compound, symmetry, case, method, "avg. O–B separation (3 B neighbours, O of the defect nearer to its closest B) [Å]", "⟨d(O–B)⟩ (3 neighbors, defect O with the larger minimum O–B distance) [Å]"
B1 N1, "F4̄3m, cubic", "O-for-N substitution paired with an O-for-N substitution, charge 0, Cs symmetry", RPBE at r2SCAN's lattice, 1.484, 1.543